{"formula": "Rb2TeCl4Br2", "sg": "I4/mmm", "xc": "r²SCAN", "volume [A^3/atom]": 32}
{"formula": "NiIrSr", "sg": "Imma", "case": "-0.8% uniaxial strain parallel to [100]", "xc": "PET-OMat-S (machine-learned potential)", "volume [A^3/atom]": 18}
{"formula": "BiGa2Pd8", "sg": "C2/m", "xc": "GGA-PBEsol", "volume [A^3/atom]": 15}
{"formula": "ordered Al0.25In0.75Br3", "sg": "C2", "case": "(100) biaxial strain, ε = +2.4%", "xc": "HSE06+D3", "volume [A^3/atom]": 33}
{"formula": "GaPd2Ti2Sb", "sg": "Fdd2", "xc": "PET-OMat-S (machine-learned potential)", "volume [A^3/atom]": 19}
{"formula": "ordered Ba0.25Ca0.75S", "sg": "Cmmm", "xc": "BEEF-vdW", "volume [A^3/atom]": 26}
{"formula": "Ag4Si3", "sg": "I4mm", "xc": "GGA-PBEsol", "volume [A^3/atom]": 16}
{"formula": "POF", "sg": "P21", "case": "+2.4% uniaxial strain parallel to [001]", "xc": "HSE06+D3", "volume [A^3/atom]": 17}